Simulation summary

Compound, System, Theory, Shortest Ga_ads–As_surf bond distance [Å], Largest change in d(Ga–C) from the free to the adsorbed molecule [Å]
"GaMe3 adsorbed on GaAs(100)-(2×2), ending in As dimers with one H each", "non-dissociative adsorption, θ = 0.78 nm⁻²", r²SCAN+rVV10, 2.71, 0.029